Simulation summary

trigonal ordered Sc₀.₅In₀.₅N (P3m1, #156), (112̄0) slab, slab thickness = 8.9 Å by PBEsol → E_vac − E_VBM 4.5 eV
hexagonal Y₂Pd₆Sb₃ (P6̄2m, #189), (101̄0) slab, slab thickness = 13.1 Å by PBEsol → D(E) averaged from about 0.2 eV below to about 0.2 eV above EF 0.480 states/eV per atom
orthorhombic HfZr₂Rh₃ (Immm, #71), (001) slab, slab thickness = 14.9 Å by LDA → calculated band gap 0.0 eV
LaPd4Ag2 (I4/mmm) by HSE06 → D(E) averaged from about 0.4 eV below to about 0.4 eV above EF 0.296 states/eV per atom
HfTiNb4Ga6 (C2/m) by r2SCAN → mean atomic volume 16 Å³/atom
Ti3ZnO (Cmcm) by r2SCAN+D3(BJ) → D(E) averaged from about 0.4 eV below to about 0.4 eV above EF 0.649 states/eV per atom
tetragonal Mg₂Ir₂Ga (P4/mbm, #127) by vdW-DF-C09 → D(E) averaged from about 0.4 eV below to about 0.4 eV above EF 0.230 states/eV per atom
hexagonal TaNiCu (P6̄m2, #187), (112̄0) slab, slab thickness = 10.3 Å by r2SCAN → D(E) averaged from about 0.2 eV below to about 0.2 eV above EF 0.854 states/eV per atom
tetragonal Ag₄SnSb (P4/mmm, #123), (110) slab, slab thickness = 10.5 Å by LDA → D(E) averaged from about 0.2 eV below to about 0.2 eV above EF 0.267 states/eV per atom
orthorhombic ordered Hf₀.₅Ti₀.₅TaSi (Fmm2, #42) by PBEsol → calculated band gap 0.0 eV
cubic ScPtAgIn (F4̄3m, #216) by HSE06 → calculated band gap 0.0 eV
Hf2InB2 (Cmmm), (110) surface, 6.1 Å film by MS0 (remark: doubtful: it includes the strain energy of another functional's geometry) → surface energy γ 2.3 J/m²
hexagonal TaAu₅ (P6̄2m, #189) by PET-OMAD-S (machine-learned potential) → ΔHf -0.1 eV atom⁻¹
cubic Co₄CuSe₈ (F4̄3m, #216), (001) slab, slab thickness = 9.8 Å by r2SCAN → mean nearest-neighbour distance 2.309 Å, geometric slab thickness excluding atomic radii 7.662 Å, minimum distance between any two atoms 2.211 Å
tetragonal WMo₂O₆ (P4₂/mnm, #136), (100) slab, slab thickness = 4.9 Å by r2SCAN → E_vac − EF 4.8 eV
rhombohedral AgAl₆ (R3̄m, #166) by HSEsol → D(E) averaged from about 0.4 eV below to about 0.4 eV above EF 0.287 states/eV per atom